Calculated properties

We ran r²SCAN with semicore states on the 12 Ga atoms in amorphous indium gallium zinc oxide with an atomic ratio of In:Ga:Zn = 2:1:3 (defect-free, quenched sample 6) (remark: such values missed their lab check; a learned potential made the glass) and found that its average magnitude of the ⁷¹Ga quadrupole coupling constant C_Q over all Ga atoms is 16.4 MHz, its average absolute ⁷¹Ga NQCC (C_Q) across the 8 sites bonded to 4 O atoms is 16.8 MHz and its average absolute ⁷¹Ga NQCC (C_Q) across the 4 sites bonded to 5 O atoms is 15.5 MHz. When the 36 Ga atoms in amorphous indium gallium zinc oxide with an atomic ratio of In:Ga:Zn = 2:3:1 (defect-free, quenched sample 8) is calculated with LAK on r²SCAN geometries (remark: such values missed their lab check; a learned potential made the glass), the average magnitude of the ⁷¹Ga quadrupole coupling constant C_Q over all Ga atoms is 16.9 MHz, the average absolute ⁷¹Ga NQCC (C_Q) across the 20 sites bonded to 4 O atoms is 16.9 MHz and the average absolute ⁷¹Ga NQCC (C_Q) across the 16 sites bonded to 5 O atoms is 16.9 MHz. We ran LAK on r²SCAN geometries on the 36 Ga atoms in amorphous indium gallium zinc oxide with an atomic ratio of In:Ga:Zn = 1:2:1 (defect-free, quenched sample 5) (remark: such values missed their lab check; a learned potential made the glass) and found that its average magnitude of the ⁷¹Ga quadrupole coupling constant C_Q over all Ga atoms is 17.2 MHz, its average absolute ⁷¹Ga NQCC (C_Q) across the 27 sites bonded to 4 O atoms is 17.8 MHz and its average absolute ⁷¹Ga NQCC (C_Q) across the 9 sites bonded to 5 O atoms is 15.3 MHz. We ran LAK on r²SCAN geometries on the 60 Ga atoms in amorphous InGaO_x (In/Ga = 1/5) (defect-free, quenched sample 6) (remark: such values missed their lab check; a learned potential made the glass) and found that its average magnitude of the ⁷¹Ga quadrupole coupling constant C_Q over all Ga atoms is 15.8 MHz, its average absolute ⁷¹Ga NQCC (C_Q) across the 41 sites bonded to 4 O atoms is 16.2 MHz and its average absolute ⁷¹Ga NQCC (C_Q) across the 19 sites bonded to 5 O atoms is 15.0 MHz.